formula & space group & method & result \\
\hline
NaLaMg7As6 & P312, #149 & r2SCAN meta-GGA & volume 23.2 Å³ per atom \\
Y3Au2 & P4/mbm & DFT (PBE) & crystal density 8.59 g/cm3; decomposition energy ΔEd (compound minus competing phases) 32 meV/atom; cohesive energy per atom 4.46 eV/atom; DOS(EF) 1.36 per eV per atom \\
VTcI6 & R3 & r2SCAN+rVV10 & calculated VBM–CBM gap 0.24 eV \\
PbMoCl6 & C2 & r2SCAN+U+rVV10 & highest magnetic moment on any atom 1.90 Bohr magnetons; magnetisation μ0M 0.11 T; min(E_non-FM) − EFM 2 meV per magnetic atom \\